DFT results

PET-OMat-S+D3(BJ) (machine-learned potential) gives Ge5SiN8 (R-3m) a bulk modulus of 227 GPa.